Crystal & Space group & Theory & Remark & Quasiparticle mass renormalization \\
\hline
TiZrC & R$\bar{3}$m & PBEsol+DMFT & doubtful: differences from other cells or methods may come from unequal k-meshes, smearings or other settings & 1.078 \\